DFT results

Compound & Space group & System & Functional & Remark & Oxygen–boron separation (2 closest B atoms neighbouring O or its initial position) [Å] & O–B stretching force constant for the 2 nearest B atoms among the neighbors of O and of its initial site [eV/Å²] & O–B distance (3rd to 4th nearest B among the neighbors of O and of its initial site) [Å] & Longitudinal spring constant between oxygen and its 3rd through 4th nearest boron atoms among the neighbors of its relaxed and initial positions [eV/Å²] \\
\hline
zinc-blende BP & F$\bar{4}$3m & oxygen incorporated on the phosphorus sublattice (O$_{P}$), relaxed off-site O configuration, -1 charge state & HSE06 & from a small supercell, whose images affect the defect strongly & 1.47 & 12.7 & 2.52 & -0.5 \\
cubic BAs & F$\bar{4}$3m & oxygen incorporated on the arsenic sublattice (O$_{As}$), net charge -1 e, 2 unpaired e⁻, O relaxed away from the ideal site & r2SCAN & - & 1.43 & 16.1 & 2.82 & 0.7 \\